| Formula | System | Theory | Valence band maximum below the vacuum level [eV] |
|---|---|---|---|
| Sn2ZrS6 | free-standing 2D crystal | LAK | 7.1 |